Calculated properties

Calculations on the ligand transfer F* + HfCl4 → Cl* + HfFCl3, which hands Cl to a top Si atom (originally bonded to 3 O and 1 F) on alpha-cristobalite SiO2 (101) surface bearing 4.9 F per square nanometre (1.63 nm² cell) with r2SCAN+rVV10 yield a length of the Cl–Si bond formed in the reaction, in the product geometry of 2.01 Å.